Simulation summary

| Compound | Space group | Functional | Magnetic moment per atom [Bohr magnetons per atom] |
|---|---|---|---|
| CoNi2 | Fm-3m | PBEsol | 1.07 |